When the reaction O-H* + HfCp(NMe2)3 → O-Hf(C5H5)(NMe2)2* + HNMe2 (HfCp(NMe2)3 = (cyclopentadienyl)tris(dimethylamido)hafnium) at a full inhibitor layer of trimethoxy(propyl)silane (bound by Si(nPr)(OMe)3 + H* → SiC5H13O2* + CH4O; 2.5 per nm²), less one molecule per cell, on amorphous HfO2 surface with an OH density of 6.7 nm⁻² (surface cell area 1.19 nm², p = 10 Pa) is calculated with transition-state theory on HSE06-D3(BJ)//r2SCAN+rVV10 (remark: not checked against measurements; one patch of a glass that a learned potential made; with estimated vibrations), the log10 of the net rate per site in s⁻¹, ignoring competing reactions (150 °C) is -12.0, the log10 of the net rate per site in s⁻¹, ignoring competing reactions (250 °C) is -10.8 and the log10 of the net rate per site in s⁻¹, ignoring competing reactions (350 °C) is -9.9.

When the reaction [C2H3O2]* + Hf(MeCp)2Me2 → Me* + [C2H3O2]Hf(MeCp)2Me (Hf(MeCp)2Me2 = dimethylbis(methylcyclopentadienyl)hafnium) at a full inhibitor layer of acetic acid (bound by AcOH + OH* → C2H3O2* + H2O; 3.4 per nm²), less one molecule per cell, on amorphous SiO2 surface with an OH density of 4.1 nm⁻² (surface cell area 1.45 nm², p = 10 Pa) is calculated with transition-state theory on ωB97M-V//r2SCAN+rVV10 (remark: not checked against measurements; from a constrained structure, not a true saddle; one patch of a glass that a learned potential made; the slab has a lower form; with estimated vibrations), the log10 of the net rate per site in s⁻¹, ignoring competing reactions (150 °C) is -9.5, the log10 of the net rate per site in s⁻¹, ignoring competing reactions (250 °C) is -8.3 and the log10 of the net rate per site in s⁻¹, ignoring competing reactions (350 °C) is -7.5.

When the reaction [C6H5S]* + HfCp(NMe2)3 → NMe2* + [C6H5S]Hf(C5H5)(NMe2)2 (HfCp(NMe2)3 = (cyclopentadienyl)tris(dimethylamido)hafnium) at a full inhibitor layer of benzenethiol (bound by PhSH + NH2* → C6H5S* + NH3; 3.4 per nm²) on a-Si3N4 with an areal density of 4.3 per nm² for NH2 and 4.3 per nm² for NH (surface cell area 1.16 nm², p = 10 Pa) is calculated with transition-state theory on rev-vdW-DF2//r2SCAN+rVV10 (remark: not checked against measurements; from a constrained structure, not a true saddle; its edge-sharing tetrahedra may be unusually reactive; one patch of a glass that a learned potential made; the final products' energy is unknown; the slab has a lower form; with estimated vibrations), the log10 of the net rate per site in s⁻¹, ignoring competing reactions (150 °C) is -65.3, the log10 of the net rate per site in s⁻¹, ignoring competing reactions (250 °C) is -53.7 and the log10 of the net rate per site in s⁻¹, ignoring competing reactions (350 °C) is -45.7.

When the reaction Ru(tmm)(CO)3 → C7H5O3Ru* + H* (by C-H scission; Ru(tmm)(CO)3 = tricarbonyl(trimethylenemethane)ruthenium) at a full inhibitor layer of butanethiol (bound by BuSH → C4H9S* + ½ H2; 5.9 per nm²) on clean (110) surface of molybdenum (surface cell area 1.54 nm², p = 10 Pa) is calculated with transition-state theory on r2SCAN+rVV10 (remark: not checked against measurements; from a constrained structure, not a true saddle; the final products' energy is unknown; the inhibitors move aside, over an unknown barrier; with estimated vibrations), the log10 of the net rate per site in s⁻¹, ignoring competing reactions (150 °C) is -40.8, the log10 of the net rate per site in s⁻¹, ignoring competing reactions (250 °C) is -33.6 and the log10 of the net rate per site in s⁻¹, ignoring competing reactions (350 °C) is -28.7.

We ran transition-state theory on HSE06-D3(BJ)//r2SCAN+rVV10 on the reaction [C2H5O]* + HfCl4 → Cl* + [C2H5O]HfCl3 at a full inhibitor layer of ethanol (bound by EtOH + OH* → C2H5O* + H2O; 5.4 per nm²) on amorphous Al2O3 surface with an OH density of 7.2 nm⁻² (surface cell area 1.11 nm², p = 10 Pa) (remark: not checked against measurements; from a constrained structure, not a true saddle; one patch of a glass that a learned potential made; the slab has a lower form; with estimated vibrations) and found that its log10 of the net rate per site in s⁻¹, ignoring competing reactions (150 °C) is 4.1, its log10 of the net rate per site in s⁻¹, ignoring competing reactions (250 °C) is 3.8 and its log10 of the net rate per site in s⁻¹, ignoring competing reactions (350 °C) is 3.4.

We ran transition-state theory on rev-vdW-DF2//r2SCAN+rVV10 on the reaction Zr(NMe2)4 → C8H23N4Zr* + H* (by C-H scission; Zr(NMe2)4 = tetrakis(dimethylamido)zirconium) at a full inhibitor layer of acetic acid (bound by AcOH → C2H3O2* + ½ H2; 6.7 per nm²) on bare Cu(111) (1.48 nm² cell, gas at 10 Pa) (remark: not checked against measurements; an unconfirmed saddle; assumes that the H is carried off; the inhibitors move aside, over an unknown barrier; with estimated vibrations) and found that its log10 of the net rate per site in s⁻¹, ignoring competing reactions (150 °C) is -13.6, its log10 of the net rate per site in s⁻¹, ignoring competing reactions (250 °C) is -11.9 and its log10 of the net rate per site in s⁻¹, ignoring competing reactions (350 °C) is -10.6.

We ran transition-state theory on r2SCAN+rVV10 on the reaction [C5H7O2]* + Mo(NMe2)4 → NMe2* + [C5H7O2]Mo(NMe2)3* (Mo(NMe2)4 = tetrakis(dimethylamido)molybdenum) at a full inhibitor layer of acetylacetone (enol) (bound by Hacac → C5H7O2* + ½ H2; 3.4 per nm²) on clean TiN (100) facet (surface cell area 1.78 nm², p = 10 Pa) (remark: not checked against measurements; a structure isn't fully relaxed; from a constrained structure, not a true saddle; its electronic state is in doubt; the final products' energy is unknown; with estimated vibrations) and found that its log10 of the net rate per site in s⁻¹, ignoring competing reactions (150 °C) is -48.4, its log10 of the net rate per site in s⁻¹, ignoring competing reactions (250 °C) is -40.4 and its log10 of the net rate per site in s⁻¹, ignoring competing reactions (350 °C) is -35.0.

When the reaction [CH2O]* + Ru(EtCp)2 → EtCp* + [CH2O]Ru(EtCp)* (Ru(EtCp)2 = bis(ethylcyclopentadienyl)ruthenium) at a full inhibitor layer of trimethoxy(propyl)silane (bound by Si(nPr)(OMe)3 → SiC5H13O2* + CH2O* + ½ H2; 2.0 per nm²) on clean (110) surface of tungsten (surface cell area 1.48 nm², p = 10 Pa) is calculated with transition-state theory on r2SCAN+rVV10 (remark: not checked against measurements; from a constrained structure, not a true saddle; the final products' energy is unknown; with estimated vibrations), the log10 of the net rate per site in s⁻¹, ignoring competing reactions (150 °C) is -55.5, the log10 of the net rate per site in s⁻¹, ignoring competing reactions (250 °C) is -45.2 and the log10 of the net rate per site in s⁻¹, ignoring competing reactions (350 °C) is -38.2.

When the reaction MoCl5 → MoCl4* + Cl* (opening one of the surface's Si-Si bonds) on Si(100)-2×1:H, with a single H on every dimer atom (surface cell area 1.18 nm², p = 10 Pa) is calculated with transition-state theory on r2SCAN+rVV10 (remark: this method missed its lab check on sticking probabilities; a lower path may exist; the product can fall back, so it assumes a further step that takes 1 s; with estimated vibrations), the log10 of the net rate per site in s⁻¹, ignoring competing reactions (150 °C) is -6.7, the log10 of the net rate per site in s⁻¹, ignoring competing reactions (250 °C) is -7.8, the log10 of the net rate per site in s⁻¹, ignoring competing reactions (350 °C) is -8.7 and the log10 of the net rate per site in s⁻¹, ignoring competing reactions (450 °C) is -9.4.

We ran transition-state theory on r2SCAN+rVV10 on the reaction RuO4 → RuO3* + O* at a full inhibitor layer of trichloro(propyl)silane (bound by Si(nPr)Cl3 → SiC3H7Cl* + 2 Cl*; 1.3 per nm²), less one molecule per cell, on clean (0001) surface of ruthenium (surface cell area 1.57 nm², p = 10 Pa) (remark: not checked against measurements; from a constrained structure, not a true saddle; with estimated vibrations) and found that its log10 of the net rate per site in s⁻¹, ignoring competing reactions (150 °C) is 4.3, its log10 of the net rate per site in s⁻¹, ignoring competing reactions (250 °C) is 4.3 and its log10 of the net rate per site in s⁻¹, ignoring competing reactions (350 °C) is 4.2.

We ran transition-state theory on HSE06-D3(BJ)//r2SCAN+rVV10 on the reaction C4H12NSi* + H2O → C4H13NOSi + H* at a full inhibitor layer of bis(dimethylamino)dimethylsilane (bound by SiMe2(NMe2)2 + H* → SiC4H12N* + C2H7N; 2.3 per nm²) on hydroxylated monoclinic ZrO2 (-111) surface with a bridging OH density of 4.5 nm⁻² (surface cell area 1.33 nm², p = 10 Pa) (remark: r2SCAN+rVV10 missed its lab check on layers' densities and losses; a higher saddle may lie on the way; with estimated vibrations) and found that its log10 of the net rate per site in s⁻¹, ignoring competing reactions (150 °C) is -7.2, its log10 of the net rate per site in s⁻¹, ignoring competing reactions (250 °C) is -5.2, its log10 of the net rate per site in s⁻¹, ignoring competing reactions (350 °C) is -4.3 and its log10 of the net rate per site in s⁻¹, ignoring competing reactions (450 °C) is -3.7.